* (010) CFSr surface in C2/m, no. 12, d<sub>slab</sub> = 10.2 Å: vdW-DF3-opt1 (remark: doubtful: it includes the strain energy of another functional's geometry) γ<sub>surf</sub> 0.78 J/m²
* LaVO4 in I41/a, (001) surface, 8.9 Å film: r2SCAN γ<sub>surf</sub> 0.73 J/m²
* V7Pt in I4/mmm, (100) surface, 6.3 Å film: MEAM (force field) γ<sub>surf</sub> 2.72 J/m²
* (010) CoPS surface in Pmn2<sub>1</sub>, no. 31, d<sub>slab</sub> = 17.5 Å: r2SCAN γ<sub>surf</sub> 1.63 J/m²
* (100) GaIn<sub>2</sub>SeTe<sub>2</sub> surface in I4mm, no. 107, d<sub>slab</sub> = 4.2 Å: r²SCAN+D4 γ<sub>surf</sub> 0.27 J/m²
* LaAu2In in P63/mmc, (11-20) surface, 12.0 Å film: HSE06 (remark: doubtful: it includes the strain energy of another functional's geometry) γ<sub>surf</sub> 0.92 J/m²
* NaPSe3 in C2/m, (010) surface, 15.3 Å film: optB88-vdW (remark: doubtful: it includes the strain energy of another functional's geometry) γ<sub>surf</sub> 0.31 J/m²
* (100) CdNaPS<sub>4</sub> surface in I-4, no. 82, d<sub>slab</sub> = 12.8 Å: MACE-MPA-0 (machine-learned potential) γ<sub>surf</sub> 0.19 J/m²